## hydroxylated (101) face of α-cristobalite SiO₂ with 4.9 OH nm⁻² present as single silanols, band of the Si-O stretch of O bonded to Ga and Si (one mode per cell) at the reacting site after the step O-SiMe3* + GaMe3 → O-GaMe2* + SiMe4 (earlier: SiMe3(NMe2) binds at O-H and loses NMe2 as HNMe2), 1.6 nm² cell
r2SCAN+rVV10 results
remark: not checked against measurements; the product may have lower forms
integrated IR absorption intensity per cell, polarised along the surface normal: 190 km/mol